Calculated properties

W on Ga's site near the interface of amorphous SiO2 on β-Ga2O3(-201), site 2.6 Å deep in the β-Ga₂O₃ layer from interface 1 by r2SCAN (remark: one site in one model) => (+3/+2) defect level above EV of β-Ga₂O₃ 1.05 eV, (+2/+1) defect level above EV of β-Ga₂O₃ 2.30 eV
O vacancy with 2 N in place of 2 O beside it near the interface of amorphous Al2O3 on β-Ga2O3(-201), site 1.1 Å deep in the β-Ga₂O₃ layer from interface 1 by r2SCAN (remark: one site in one model; the defect moves or rebonds away from this site; includes a wider rearrangement of the stack; a broken-symmetry spin state; the same calculation in HSE06 missed its lab check) => (+2/+1) defect level above EV of β-Ga₂O₃ 1.16 eV